Simulation summary

[DFT-r2SCAN] hexagonal ScRu₃Si₂ in P6/mmm, hexagonal: crystal density = 7.27 g/cm³, energy relative to the most stable decomposition products = 212 meV per atom, crystal binding energy relative to isolated atoms = 5.95 eV/atom, DOS(EF) = 0.63 per eV per atom
[DFT-r2SCAN] TaHgPbBi in P4/nmm: crystal density = 12.67 g/cm³, crystal binding energy relative to isolated atoms = 3.27 eV/atom, DOS(EF) = 0.634 per eV per atom
[r2SCAN+rVV10] ZrSCl6 in P-1: crystal density = 2.51 g/cm³, energy relative to the most stable decomposition products = 54 meV per atom, crystal binding energy relative to isolated atoms = 3.54 eV/atom
[DFT-r2SCAN] monoclinic LiAlB₂O₅ in C2/c, monoclinic: crystal density = 2.23 g/cm³, energy relative to the most stable decomposition products = 18 meV per atom, crystal binding energy relative to isolated atoms = 6.30 eV/atom [experiment: density 2.229 g/cm³ (X-ray density, powder XRD)]
[DFT-r2SCAN] tetragonal NbFeIr₂ in P4/mmm, tetragonal: crystal density = 15.17 g/cm³, energy relative to the most stable decomposition products = 102 meV per atom, crystal binding energy relative to isolated atoms = 6.72 eV/atom, DOS(EF) = 0.60 per eV per atom
[r2SCAN+rVV10] zinc-blende GaSb in F-43m: crystal density = 5.59 g/cm³, energy relative to the most stable decomposition products = -206 meV per atom, crystal binding energy relative to isolated atoms = 3.12 eV/atom [experiment: density 5.61 g/cm³ (cubic), cohesive energy 134 kcal/mol (ZnS type, atomization enthalpy at 298 K, thermochemical cycle)]
[DFT-r2SCAN] cubic OsSn₂ in Fm3̄m, cubic: crystal density = 11.02 g/cm³, crystal binding energy relative to isolated atoms = 4.65 eV/atom, DOS(EF) = 0.91 per eV per atom
[r2SCAN+U] tetragonal MnBr₂ (manganese(II) bromide) in I4̄2d, tetragonal: crystal density = 3.59 g/cm³, energy relative to the most stable decomposition products = 67 meV per atom [experiment: MnBr2 (CdI2 type, P-3m1): density 4.385 g/cm³ (298 K, pycnometry in toluene)]
[r2SCAN+rVV10] orthorhombic Ba₇In₂SbN₂ in Cmmm, orthorhombic: crystal density = 5.56 g/cm³, energy relative to the most stable decomposition products = 34 meV per atom, crystal binding energy relative to isolated atoms = 3.57 eV/atom, DOS(EF) = 0.31 per eV per atom
[DFT-r2SCAN] NaCaSbTe3 in Imm2: crystal density = 4.93 g/cm³, energy relative to the most stable decomposition products = 41 meV per atom, crystal binding energy relative to isolated atoms = 3.05 eV/atom
[r2SCAN+rVV10] monoclinic KAuI₃ in C2/m, monoclinic: crystal density = 5.31 g/cm³, energy relative to the most stable decomposition products = 10 meV per atom, crystal binding energy relative to isolated atoms = 2.54 eV/atom
[DFT-PBEsol] tetragonal CaWO₄ (calcium tungstate) in I4₁/a, tetragonal: crystal density = 6.23 g/cm³ [experiment: density 6 g/cm³ (scheelite, approximate)]
[DFT-r2SCAN] tetragonal RaGaReN₄ in I4̄, tetragonal: crystal density = 6.50 g/cm³, crystal binding energy relative to isolated atoms = 4.96 eV/atom
[DFT-r2SCAN] hexagonal Rh₃PbSn₂ in P6̄2m, hexagonal: crystal density = 10.47 g/cm³, crystal binding energy relative to isolated atoms = 4.68 eV/atom, DOS(EF) = 0.256 per eV per atom
[r2SCAN+rVV10] BSeBr in Cc: crystal density = 3.71 g/cm³, energy relative to the most stable decomposition products = 56 meV per atom, crystal binding energy relative to isolated atoms = 3.80 eV/atom
[r2SCAN+rVV10] monoclinic Na₂LuInO₄ in C2/m, monoclinic: crystal density = 6.60 g/cm³, energy relative to the most stable decomposition products = 21 meV per atom, crystal binding energy relative to isolated atoms = 5.11 eV/atom
[DFT-r2SCAN] PbGeS3 in Cc: crystal density = 4.50 g/cm³, energy relative to the most stable decomposition products = 42 meV per atom, crystal binding energy relative to isolated atoms = 3.61 eV/atom [experiment: PbGeS3 (monoclinic, P21/c): density 5.05 g/cm³]
[DFT-r2SCAN] RhCuH2 in R-3m: crystal density = 8.91 g/cm³, energy relative to the most stable decomposition products = 46 meV per atom, crystal binding energy relative to isolated atoms = 3.47 eV/atom, DOS(EF) = 0.28 per eV per atom
[DFT-PBE] triclinic Ta₂Ru₃RhB₄ in P1, triclinic: crystal density = 11.82 g/cm³, energy relative to the most stable decomposition products = 14 meV per atom, crystal binding energy relative to isolated atoms = 7.24 eV/atom, DOS(EF) = 0.78 per eV per atom
[r2SCAN+rVV10] orthorhombic K₂SnGeH₆ in Pmc2₁, orthorhombic: crystal density = 2.69 g/cm³, energy relative to the most stable decomposition products = 18 meV per atom, crystal binding energy relative to isolated atoms = 2.50 eV/atom
[DFT-r2SCAN] hexagonal W₃MoC₄ in P6̄m2, hexagonal: crystal density = 13.88 g/cm³, energy relative to the most stable decomposition products = 1 meV per atom, crystal binding energy relative to isolated atoms = 7.67 eV/atom, DOS(EF) = 0.16 per eV per atom
[DFT-r2SCAN] tetragonal HfAu₂ in I4/mmm, tetragonal: crystal density = 17.27 g/cm³, energy relative to the most stable decomposition products = -45 meV per atom, crystal binding energy relative to isolated atoms = 5.00 eV/atom, DOS(EF) = 0.37 per eV per atom
[DFT-r2SCAN] Na2Pt2B in P4/mbm: crystal density = 9.29 g/cm³, energy relative to the most stable decomposition products = -61 meV per atom, crystal binding energy relative to isolated atoms = 4.36 eV/atom, DOS(EF) = 0.15 per eV per atom
[DFT-r2SCAN] CsCdSb in P63/mmc: crystal density = 4.97 g/cm³, energy relative to the most stable decomposition products = -70 meV per atom, crystal binding energy relative to isolated atoms = 1.97 eV/atom